r²SCAN+rVV10 run on clean Al(111) surface, surface Al atom (bonded to 8 Al, and to O of the adsorbate; 0.2 Å above the adsorbate-free surface's top heavy atom) beside the adsorbed product of the step MoO2Cl2 → MoO2Cl* + Cl*, coverage 0.91 per nm² (remark: not fully relaxed in its magnetic state; the product may have lower forms) finished: shortest bond length Al-Al = 2.77 Å, longest bond length Al-Al = 3.02 Å, bond length Al-O (to the adsorbate) = 1.81 Å